Computed values

According to PBEsol, AlTaO4 in Pbcn has a longest distance from Al to its first shell of neighbours of 1.919 Å.
At the r2SCAN level, Nb2CuAl intermetallic in Pmmm, #47 shows a longest distance from Al to its first shell of neighbours of 2.831 Å.
At the PBEsol level, Sr2GaAl2Ge (strontium gallium aluminum germanide) in Pmm2, #25 ((100) plane strained biaxially by +0.75%) shows a longest distance from Al to its first shell of neighbours of 2.530 Å and a strain normal to the (100) plane of -0.329 %.
At the PBE level, ordered CoAuIn1.5Al1.5 in Pm, #6 ((001) plane strained biaxially by -2.4%) shows a longest distance from Al to its first shell of neighbours of 3.066 Å and a strain normal to the (001) plane of 3.399 %.